formula	symmetry	method	remark	heat of formation [eV per atom]	expt.
TiRh4Pt	F-43m	PBEsol	-	-0.08	-
CsAgMgTe2	I-4m2	mBEEF	-	-0.94	-
BaPdSi3	I4mm	AM05	-	-0.61	-
FeAu3	Pmmn	r²SCAN	-	0.07	-
Ag2GeS3	Cc	r²SCAN	-	-0.31	Ag2GeS3 (Cmc21): formation enthalpy = -198 kJ/mol (298 K, EMF)
PNS	I2_12_12_1	MACE-MPA-0 (machine-learned potential)	-	-0.11	-
ordered Ti0.5Hf0.5	Pmma	r²SCAN	doubtful: it relaxed to a cell whose proportions differ from the given one's by over 8%	0.03	-
Mg2Hg2ZnS5	Cm	r2SCAN+D3(BJ)-ATM	doubtful: it includes the strain energy of another functional's geometry	-0.98	-
Ba4Mg3ZnGe4	I-42m	HSE06	-	-0.58	-
Au3AgZn2	P4/mmm	AM05	doubtful: it includes the strain energy of another functional's geometry	-0.17	-
BaNbNO2	P4mm	r²SCAN	-	-2.58	-
Y2BiO2	I4/mmm	SCAN+rVV10	-	-3.04	-